Calculated properties

1. Langmuir–Hinshelwood step cyclo[C(CH2CH2)CHCHCHCH](a) + O(a) → cyclo[C(CHCH2)CHCHCHCH](a) + OH(a) over Ru(10-11): rev-vdW-DF2 (remark: not checked against measurements) energy of reaction with all species adsorbed separately -0.15 eV